First-principles data

Formula, System, Method, Remark, "C 1s binding energy (referenced to the vacuum level of the adsorbate-free surface, calibrated to one measured line) [eV]"
"OH-terminated α-Al2O3(1-102) with terminal and bridging OH densities of 4.1 and 4.1 nm⁻², respectively", "C atom (bonded to 3 H and C; 1.6 Å above the adsorbate-free surface's top heavy atom) of intact adsorbed acetylacetone (enol), surface concentration Γ = 0.82 nm⁻²", HSE06 ΔSCF on r2SCAN+rVV10 geometries, "at best metastable, as a reacted form is lower", 290.24